First-principles data

Calculations on Sn$_{2}$Bi$_{2}$Te$_{5}$ (P$\bar{3}$m1, no. 164) with r²SCAN yield a total magnetic moment per atom of 0.0 μB/atom.
With r²SCAN, we obtain for tungsten trioxide (R3c, no. 161) a total magnetic moment per atom of 0.0 μB/atom.
Calculations on Zn$_{2}$Mg$_{2}$TeSe$_{3}$ (Amm2, no. 38) with r2SCAN+rVV10 yield a total magnetic moment per atom of 0.0 μB/atom.
Calculations on ThYH$_{6}$ (Pm$\bar{3}$, no. 200) with PBE yield a total magnetic moment per atom of 0.0 μB/atom.
Calculations on KH$_{2}$F$_{3}$ (Immm, no. 71) with r²SCAN yield a total magnetic moment per atom of 0.0 μB/atom.
With r2SCAN+rVV10, we obtain for CdLa$_{2}$S$_{4}$ (I$\bar{4}$2d, no. 122) a total magnetic moment per atom of 0.0 μB/atom.
With r²SCAN, we obtain for ZrCuNaSe$_{3}$ (Pnma, no. 62) a total magnetic moment per atom of 0.0 μB/atom.
Calculations on chalcopyrite copper iron sulfide with r²SCAN yield a total magnetic moment per atom of 0.0 μB/atom.
Calculations on Na2AlRhO4 (C2/m) with r2SCAN+rVV10 yield a total magnetic moment per atom of 0.0 μB/atom.
Calculations on HgCs$_{2}$Se$_{2}$ (Pbam, no. 55) with r2SCAN+rVV10 yield a total magnetic moment per atom of 0.0 μB/atom.
Calculations on Hf$_{2}$PbBaO$_{6}$ (Imm2, no. 44) with HSE06 yield a total magnetic moment per atom of 0.0 μB/atom.
Calculations on Cd$_{2}$SeCl$_{2}$ (P3m1, no. 156) with r2SCAN+rVV10 yield a total magnetic moment per atom of 0.0 μB/atom.
Calculations on Hf2Ag (I4/mmm) with r²SCAN yield a total magnetic moment per atom of 0.0 μB/atom.
With r²SCAN, we obtain for Hf$_{2}$MgS$_{4}$ (C2/m, no. 12) a total magnetic moment per atom of 0.0 μB/atom.
Calculations on HfFeSi (Pnma) with PBEsol yield a total magnetic moment per atom of 0.0 μB/atom.
Calculations on GeBrF (Aem2, no. 39) with r2SCAN+D4 yield a total magnetic moment per atom of 0.0 μB/atom.